First-principles data

[RPBE ΔSCF on r2SCAN+rVV10 geometries] bare Ru(0001) surface, surface Ru atom (bonded to 9 Ru, and to I and Hf of the adsorbate; 0.1 Å above the adsorbate-free surface's top heavy atom; one of 2 alike) beside intact adsorbed HfI4, at a coverage of 0.99/nm² (remark: its lab check passed, but had no case like this; partly dissociated, with a bond stretched by over 18%): Fermi-referenced Ru 3d5/2 XPS binding energy calibrated to a single measured peak = 279.65 eV, ΔBE(Ru 3d5/2) vs. the substrate peak = -0.35 eV
[r2SCAN+rVV10] polar orthorhombic (Pca21) HfO2 with Al on 6.25% of the cation sites, Sc on 6.25% of the cation sites and compensating vacancies on 3.12% of the O sites, stress-free, one quasi-random Hf28Al2Sc2O62 cell (remark: not checked against measurements): a lattice parameter = 5.185 angstrom, lattice constant b = 5.019 angstrom, c-axis lattice parameter = 5.040 angstrom
[PBEsol] OH-terminated α-Al2O3(0001) with 15.3 bridging OH nm⁻², band of the umbrella of CH3 bonded to Si (3 modes per cell) at the reacting site after the step O-H* + SiMe3Cl → O-SiMe3* + HCl, A_cell = 1.4 nm² (remark: such values missed their lab check in r2SCAN+rVV10; the product may have lower forms): mean harmonic wavenumber weighted by IR intensity = 1186 cm^-1
[rev-vdW-DF2 with HSE06 band edges] α-TeO2 in P4_12_12, In incorporated on the Te sublattice (In_Te), using elemental reference phases for the atomic chemical potentials (remark: not checked against measurements): formation energy for EF in the middle of the band gap = -0.79 eV, q minimizing the formation energy E_f(q) at EF = Eg/2 above the VBM = -1 e
[RPBE on r2SCAN geometries] Ti in P6_3/mmc, Co diffusing by the vacancy mechanism, replacing titanium, with a titanium-site vacancy as its partner: magnetic moment of the cobalt atom in the minimum-energy configuration = 0.92 μB
[HSE06-D3(BJ)//r2SCAN+rVV10 with a ωB97M-V cluster correction] Si(100)-(2×1), with one Br on each dimer atom, etch step Br2(g) → Br (held as an anion, near the surface but with no covalent bond to it) + Br (on its neighbour Si and the site's own Si), with the surface's Si-Si (the named bond) parted (the first reaction of Br2 near the Si-Si back bond of (*Si)2SiBr2; once the site has reacted with 1 Br2), 1.18 nm² cell (remark: r2SCAN+rVV10 missed its lab check on barriers; another bond may react more easily; includes the strain of a crowded layer; one ligand starts as a bridge to another atom): barrier height measured from the adsorbed state = 1.64 eV, energy of the TS referenced to the separated reactants = 1.41 eV, activation barrier in the reverse direction = 0.38 eV, max_(i<j) (Ej − Ei) along the reaction path = 1.64 eV
[r²SCAN] NiSi in Pnma, freestanding (001) thin film (t = 0.84 nm), atomic layers: 12, termination: Si on Ni (both surfaces), as-cut outer layer spacing: 0.59 Å, adsorbate: O (ordered, top surface), coverage: 5.9 atoms/nm², temperature: 300 K, current direction: [010] (remark: not checked against measurements): width-normalized ballistic conductance = 5.34 G₀/nm, ballistic conductance per unit cross-sectional area = 0.495 ×10¹⁵ S/m², per-area ballistic conductance ratio (G/A)/(G/A)_bulk = 0.874, σ/σ_bulk (same constant τ) = 0.652
[rev-vdW-DF2] OH adsorbed on Mo(321) (remark: this method missed its lab check): formation energy (reference species: H2O(g), H2(g)) = -1.81 eV
[ωB97M(2)//PBE0-D3(BJ)] gas-phase reaction WF6(NH3) → WF6 + NH3 (remark: this method missed its lab check): bond dissociation enthalpy at 298 K = 44.3 kJ/mol
[PBEsol on r2SCAN geometries] Cu on Ta's site in amorphous Ta4N, mean over sites (remark: not checked against measurements; a learned potential made the glass; some hops differ from the host atom's; sites were chosen for an easy hop of the host's atom): attractive interaction energy with a neighbouring Ta vacancy (negative if repulsive) = -0.09 eV, vacancy-hop activation energy relative to Ta self-diffusion (migration barrier difference minus binding energy) = -0.11 eV
[RPBE//r2SCAN+rVV10] (100) germanium with a 2×1 dimer reconstruction and every dimer atom singly Br-terminated, etch step (*Ge)2(*GeBr)GeBr + Br2(g) → (*Ge)2GeBr2 + *GeBr2 (Br2 breaking the Ge-Ge dimer bond), 1.28 nm² slab model (remark: not checked against measurements): pre-reaction adsorption energy (negative = favorable) = 0.12 eV, ΔE_rxn from isolated reactants to product = 1.10 eV
[rev-vdW-DF2//r2SCAN+rVV10] (110) facet of ZnF2, ligand transfer F* + Hhfac → hfac* + HF, which hands hfac to a top Zn atom (originally bonded to 5 F), A = 1.65 nm² per surface cell (remark: not checked against measurements; the product has a lower form): E_rxn, isolated reactants to isolated products = 0.11 eV
[ωB97M-V/C-PCM//B3LYP-D4] aqueous-phase Ga–O bond scission via O-attack of NH2OH on the Ga2O3 model cluster Ga(OH)2(H2O)-OGa(OH)2(H2O), 3 additional explicit H₂O, etchant at 1 mol L⁻¹, path starting with binding of the new group at the metal center (remark: this method missed its lab check; includes the metal's uptake of water; the metal may hold too few waters; forms with a further bridge, which can be much lower, were left out): Gibbs free energy of the product complex relative to the separated reactants at 25 °C = 1.6 kJ/mol
[r²SCAN] a-InGaZnO (In:Ga:Zn = 3:1:2), O atom (bonded to 3 In and 1 Ga; 3.66 Å from the defect) at an O vacancy holding two H (charge +2; as one H on metal and a hydroxyl; the missing O was bonded to 1 In, 1 Ga and 2 Zn; nearest metals Zn at 1.7 Å, Ga at 2.0 Å, Zn at 2.1 Å, In at 3.0 Å and Ga at 3.4 Å) (remark: not checked against measurements; a learned potential made the glass; includes a lasting rearrangement of the glass; without the cell's charged background, about 0.2 eV higher per unit of positive charge; with the core hole its sign may differ): O 1s binding energy shift in the initial-state approximation, relative to the O mean in the pristine film = 0.06 eV, initial-state chemical shift of the O 1s XPS binding energy from the same atom's defect-free value = 0.21 eV
[HSE06 on r2SCAN geometries] amorphous InGaZnO4 with a low mass density of 5.53 g cm⁻³, O atom (bonded to 1 In, 1 Ga and 1 Zn; to 1 In, 1 Ga and 2 Zn without the defect; 2.89 Å from the defect) at interstitial H (charge +1; as a hydroxyl; nearest metals Ga at 2.5 Å, In at 2.7 Å, In at 2.7 Å, In at 2.8 Å and Zn at 3.1 Å) (remark: such values missed their lab check; a learned potential made the glass): C_Q(¹⁷O) = 3.94 MHz
[r²SCAN] amorphous indium gallium oxide with an atomic In:Ga ratio of 1:1, Ga atom (with a share of the trapped electrons; neighbours O at 1.89, 1.90 and 1.92 Å; nearest metal Ga at 2.50 Å; 1.72 Å from the defect) at an O vacancy (charge 0; the missing O was bonded to 3 Ga; nearest metals Ga at 1.5 Å, Ga at 1.7 Å, Ga at 2.5 Å, In at 3.0 Å and Ga at 3.3 Å) (remark: not checked against measurements; a learned potential made the glass; with the core hole its sign may differ): Ga 1s binding energy shift in the initial-state approximation, relative to the Ga mean in the pristine film = 0.08 eV, initial-state chemical shift of the Ga 1s XPS binding energy from the same atom's defect-free value = 0.14 eV